## tetragonal V3W3N4 in P4mm, #99, neutral vanadium monovacancy (v_V) (site 2 of 3), 40-atom cell
HSE06 results
mean density of states in a window of roughly ±0.4 eV centred on E_F: 0.328 states/eV per atom

## MnIr7 in I4/mmm, V substituting for Mn, 1 in 4
PBEsol results
mean density of states in a window of roughly ±0.4 eV centred on E_F: 0.894 states/eV per atom
electron spin polarization in an energy window around E_F: 5.05 %
net spin magnetic moment per cell: 3.148 μB
highest spin magnetic moment among all atomic sites: 2.970 μB

## Sn3Si5CGe7 in Cm, neutral Ge vacancy (site 1 of 7), 48-atom cell
r²SCAN results
mean density of states in a window of roughly ±0.4 eV centred on E_F: 0.142 states/eV per atom

## tetragonal Ta3NbCo8 in P-4m2, #115, zirconium-on-tantalum substitution (Zr_Ta) (next to 12 Co and 4 Ta), 1 in 6
MS-B86bl results
mean density of states in a window of roughly ±0.4 eV centred on E_F: 1.077 states/eV per atom
electron spin polarization in an energy window around E_F: 4.05 %
net spin magnetic moment per cell: 21.62 μB
highest spin magnetic moment among all atomic sites: 1.306 μB